Crystal	Symmetry	System	experiment	Method	Electronic density of states near the Fermi level (within about 0.2 eV) [states/eV per atom]	Spin polarization near the Fermi level [%]	Largest on-site spin moment [μB]	Strain energy [meV per atom]	avg. in-plane stress (+ = tension) [GPa]
tetragonal SRO	I4/mcm	(001) in-plane biaxial strain of -0.5%	unstrained SrRuO3 (perovskite, Pnma): ordered moment 1.4 μB (for Ru, neutron diffraction)	PBEsol	0.537	-17.21	0.845	0.564	-1.532